Simulation summary

## YSc2InN [P4/mmm]
DFT-r2SCAN results
remark: doubtful: the cell and its end members may not have kept one structure
enthalpy of mixing ΔH_mix from the Pm-3m end members Sc3InN and Y3InN: 29.21 meV/atom

## tetragonal Y2ScInN [P4/mmm, no. 123]
DFT-r2SCAN results
remark: doubtful: the cell and its end members may not have kept one structure
enthalpy of mixing ΔH_mix from the Pm-3m end members Sc3InN and Y3InN: 21.27 meV/atom